Task: estimate the r2SCAN result for the (111) surface of ZrCuSb2 (Pmmn).
Answer: surface energy γ 0.84 J/m²